Simulation summary

| Crystal | Space group | Case | Method | Remark | Electron effective mass [m₀] |
|---|---|---|---|---|---|
| Bi4TeS5 | - | sheet | PBE | - | 0.14 |
| ordered Mg0.25Zn0.75O | Pm | - | LDA | - | 0.22 |
| InAlTe2 | P-6m2 | - | rSCAN | - | 0.36 |
| YScAl2O6 | R3 | - | LDA | - | 0.77 |
| LaSiGeTaO8 | I-4m2 | - | r2SCAN+D3(BJ)-ATM | - | 2.41 |
| TiGe2O6 | C2 | - | PBE | - | 1.54 |
| MnPbCl2I2 | P2/m | - | PBE | - | 1.53 |
| ordered Ga0.5Al0.5BN2 | P3m1 | - | optB88-vdW | doubtful | 0.50 |
| GeO | P4/nmm | two-dimensional crystal, layer number N = 1 | rev-vdW-DF2 | - | 0.41 |
| 2H-WSSe | - | two-dimensional crystal, 2-layer | r2SCAN+D3(BJ) | - | 0.33 |
| ordered GeTe0.25Se0.75 | R3m | - | r2SCAN | doubtful: it relaxed to a cell whose proportions differ from the given one's by over 8% | 0.21 |
| GaCs2BSe6 | P21 | - | AM05 | - | 0.85 |